First-principles data

crystal & symmetry & method & remark & E_f [eV atom⁻¹] \\
\hline
Y4CuO7 & C2/m & MACE-MPA-0 (machine-learned potential) & - & -3.14 \\
Ca4V3O10 & I4/mmm & PBEsol & doubtful & -2.88 \\
RbPtO6I & P-31m & SevenNet-0 (machine-learned potential) & - & -0.58 \\
BaHfN2 & P4/nmm & LDA & doubtful: it includes the strain energy of another functional's geometry & -1.71 \\
CsKCa2Sb2 & P4mm & TPSS & doubtful: it includes the strain energy of another functional's geometry & -0.86 \\
Pd4CuIn5 & P3m1 & r2SCAN & - & -0.27 \\
TlRuCrO6 & P-31c & PBEsol & doubtful: the cell isn't fully relaxed & -1.23 \\
RbFeCl3 & Pm-3m & LDA & doubtful: it includes the strain energy of another functional's geometry & -1.35 \\
Y2ScIrGa3Sn2 & Amm2 & HSE06 & - & -0.82 \\
WVO4 & I4_1md & r2SCAN & - & -2.38 \\
HfTi3Si2C6 & P3m1 & HSE06 & doubtful: it includes the strain energy of another functional's geometry & -0.20 \\
PdNiSn & P-62m & r2SCAN & - & -0.25 \\
RbCuC2 & P4_2/mmc & LDA & doubtful: it relaxed to a cell whose proportions differ from the given one's by over 8% & 0.52 \\
VZn3 & P63/mmc & SevenNet-0 (machine-learned potential) & - & 0.00 \\
CO & Fm-3m & r2SCAN+rVV10 & - & 2.35 \\
Se2I & C2/m & PBEsol+D3(BJ) & doubtful: it includes the strain energy of another functional's geometry & -0.15 \\
InSeF & C2/m & SevenNet-0+D3(BJ) (machine-learned potential) & - & -1.43 \\
CdRuGa & Cmcm & PBEsol & - & -0.02 \\
LaPtSbO6 & P-31c & HSE06 & - & -1.88 \\
CaMn7O12 & Im-3 & PBEsol & not the ground state & -1.89 \\
SrMnTeO6 & P312 & HSE06 & - & -1.83 \\
Ti8NiCu3 & P4/mmm & HSE06 & doubtful: it includes the strain energy of another functional's geometry & -0.14 \\
Ni2AgSn & Ama2 & SevenNet-l3i5 (machine-learned potential) & - & -0.01 \\
SbNbO4 & C2/c & SevenNet-0+D3(BJ) (machine-learned potential) & - & -2.04 \\
CaS2C2O6Br6 & R-3 & SOGGA & doubtful: it includes the strain energy of another functional's geometry & -0.97 \\
Ca2PdH4 & I4/mmm & SOGGA11 & - & -0.38 \\
Pt7Si & Fm-3m & OFR2 & - & -0.15 \\
Be2SnSiP4 & I-4 & MS0 & doubtful: it includes the strain energy of another functional's geometry & -0.38 \\
WTi2Se6 & P-31m & LDA & doubtful: it includes the strain energy of another functional's geometry & -0.70 \\
Ruddlesden-Popper Sr2SnO4 & I4/mmm & HSE06 & - & -2.47 \\
YScAu2Ge2 & P3m1 & MS-PBEl & - & -0.92 \\
NbTiMoO6 & P3m1 & HSE06 & doubtful: it includes the strain energy of another functional's geometry & -2.17 \\